DFT results

PET-OMAD-S (machine-learned potential) predicts that hexagonal-diamond germanium (2H diamond input geometry) has an energy difference ΔE relative to the diamond-type (A4) structure of 5.11 meV per atom.